We ran r²SCAN on Al1 C1 Ti2 (R-3m) and found that its phonon-limited basal-plane resistivity at 300 K is 10.66 μΩ cm, its phonon-limited resistivity along the c axis at 300 K is 51.45 μΩ cm, its electron-phonon interaction constant lambda is 0.190 and its electron mean free path (EMFP) at 300 K is 12.85 nm. When Al1 C1 Ti2 (MAX phase) is measured, the resistivity is 36 μΩ cm (300 K, residual resistivity ratio 4.9). When Al1 C1 Ti2 (P63/mmc) is measured, the resistivity is 40 μΩ cm (ceramic). We ran GGA-PBEsol on O3 Re1 Zn1 (R-3) and found that its B0 is 210 GPa. We ran GGA-PBEsol on Cl4 Cs1 Ge1 Rb1 (I4mm) (remark: without LO-TO splitting) and found that its ω_max(Γ) is 202 1/cm. When Hg2 Se3 Zn1 (P3m1) is calculated with SOGGA, the wavenumber of the lowest-lying optical phonon at the Brillouin zone centre (negative if imaginary) is 20.12 1/cm.